DFT-LDA gives tetragonal SrNi<sub>2</sub>Si<sub>2</sub>N (I4/mmm, #139) ([100] axis strained uniaxially by +1%) an average volume per atom of 14 A^3/atom.